formula	space group	functional	volume [Å³/atom]
SrCdH4F8	F222, orthorhombic	SevenNet-0+D3(BJ) (machine-learned potential)	12